Simulation summary

With PBEsol+DMFT, we obtain for MnCuZn6 [P4/mmm] a largest lasting magnetic moment of any d shell in the paramagnetic regime of 2.778 μB and a maximum equal-time d-shell moment of 3.039 μB.
With DFT (r2SCAN), we obtain for Rb2CuAuC4 [Pmmm] (at 1.5 GPa) a softest optical mode frequency at q = 0 (negative if unstable) of 26.66 cm^-1.
With DFT (r2SCAN), we obtain for AuInSe2 [R-3m] an E_form of -0.4 eV/atom.
With DFT-PBEsol, we obtain for Cd5S3Te2 [Imm2] a softest optical mode frequency at q = 0 (negative if unstable) of 29.49 cm^-1, an isotropic average of the lattice thermal conductivity tensor at 300 K of 3.914 W/m·K and an average lattice thermal conductivity of the isotopically pure crystal at 300 K of 3.967 W/m·K.
With DFT (r2SCAN), we obtain for InAlSb2 [P-4m2] a volume per atom of 32 Å³ per atom.
With PET-OMat-S+D3(BJ) (machine-learned potential), we obtain for chalcopyrite CuGaSe2 (+2.25% biaxial strain in the (110) plane, other dimensions held) a softest optical mode frequency at q = 0 (negative if unstable) of 58.70 cm^-1.
Calculations on AuAlSe2 [P42/m] with r2SCAN+D3(BJ) yield a harmonic mean of the directional hole effective masses of 0.719 mₑ.
With DFT (r2SCAN), we obtain for BaSrCa2Pt [P4/mmm] a computed bandgap of 0.0 eV.
With DFT (r2SCAN), we obtain for MgCdTe2 [P-4m2] (at 1.5 GPa) a computed bandgap of 2.1 eV.
With DFT (r2SCAN), we obtain for Ti4AsSiN2 [P-6m2] an E_form of -1.3 eV/atom.
With HSE06+D3(BJ), we obtain for Pt4S3Se5 [P3m1] (remark: doubtful: it relaxed to a cell whose proportions differ from the given one's by over 8%) a computed bandgap of 0.0 eV.
With DFT-PBEsol, we obtain for CuAlGaS3Br [Cm] (+4.5% shear strain between [001] and [010]) an energy difference ΔE with respect to the unstrained lattice of 3.608 meV per atom and a shear stress component of 1.218 GPa.
Calculations on ScTi [P-6m2] (1 + 1 superlattice) with DFT (LDA) yield a volume per atom of 19 Å³ per atom.
Calculations on NaSrCO3F [P-6m2] with MS2 (remark: doubtful) yield a harmonic mean of the directional hole effective masses of 1.921 mₑ.
Calculations on Sr2MgSbAs [Cmc21] with DFT (r2SCAN) yield a harmonic mean of the directional hole effective masses of 0.459 mₑ, a frequency of the highest optical mode at Γ in the computed cell of 257.4 cm^-1 and a ΔH_mix relative to Sr2MgSb2 (Cmc21) and Sr2MgAs2 (Cmc21) of -2.048 meV per atom.
Calculations on Nb2PtCu [I4/mmm] with DFT-PBEsol yield a volume per atom of 15 Å³ per atom.
Calculations on Ba3Hf2O7 [I4/mmm] with B3PW91 yield a computed E_g (direct) of 5.564 eV.
Calculations on Al3GaS4Te2 [Cm] with HISS yield a computed bandgap of 1.2 eV.
With DFT (LDA), we obtain for Mg2CdHgZnSe5 [Cm] a harmonic mean of the directional hole effective masses of 0.219 mₑ.
With DFT-PBEsol, we obtain for Ge2Si3 [R3m] (remark: without LO-TO splitting) an ω_max(Γ) of 483 cm^-1.
Calculations on In2GaP2As [I-4m2] (+3% biaxial strain in the (001) plane, other dimensions held) with BEEF-vdW yield an energy difference ΔE with respect to the unstrained lattice of 16.66 meV per atom and a direction-averaged in-plane stress σ_ip (positive for tension) of 3.271 GPa.
Calculations on PtNi2Al [I-4m2] with DFT (r2SCAN) yield a crystallographic density D_x of 11.36 g/cm³, an average nearest-neighbor distance of 2.576 Å, a unit-cell parameter a of 3.743 Å, a unit-cell parameter c of 7.080 Å and an average nearest-neighbor distance at the 12-coordinate Al site of 2.600 Å.
With HSE12, we obtain for CuMoO4-III (-4.5% biaxial strain in the (010) plane) (remark: not the ground state) a net magnetic moment μ of 0.2 μB/atom.
With HSE06+D3(BJ), we obtain for HfPt3S8 [P-3m1] (+3% biaxial strain in the (0001) plane, other dimensions held) a computed bandgap of 0.7 eV.
With DFT-PBEsol, we obtain for Mo2Ru3Ni [P-6m2] a volume per atom of 14 Å³ per atom.
With DFT (r2SCAN), we obtain for VRuBi [F-43m] (remark: doubtful) a static dielectric constant κ of 55.
Calculations on K2AuCuTe2 [C2/m] with PET-OMat-S+D3(BJ) (machine-learned potential) yield a volume per atom of 34 Å³ per atom.
With PET-OMat-S (machine-learned potential), we obtain for V4IrAu [P4/mmm] a modulus of rigidity (Hill average) of 33.63 GPa, a VRH Young's modulus of 95.23 GPa, a stiffness matrix element C11 of 215.3 GPa, a stiffness matrix element C12 of 204.7 GPa, a stiffness matrix element C13 of 159.6 GPa and a stiffness matrix element C33 of 221.4 GPa.
Calculations on CdIr2Sn2 [P-3m1] (+2% biaxial strain in the (0001) plane) with DFT (r2SCAN) yield a unit-cell parameter a of 4.605 Å, a unit-cell parameter c of 5.391 Å, a crystallographic density D_x of 12.31 g/cm³, an average nearest-neighbor distance of 2.679 Å, a shortest bond length from Ir to its first coordination sphere of 2.642 Å and a d_max from Ir to its first coordination shell of 2.825 Å.
With DFT (r2SCAN), we obtain for CoPd3Si8 [Cmmm] a DOS within ~0.4 eV of E_F of 0.216 states/eV per atom.
With r2SCAN+rVV10, we obtain for GeAs2Te4 [R-3m] (-3.6% uniaxial strain along [1-100], other dimensions held) an average nearest-neighbor distance of 2.823 Å, a shortest bond length from Te to its first coordination sphere of 2.776 Å and a d_max from Te to its first coordination shell of 2.976 Å.
With DFT (r2SCAN), we obtain for Y2MoWO8 [C2] a net magnetic moment μ of 0.2 μB/atom.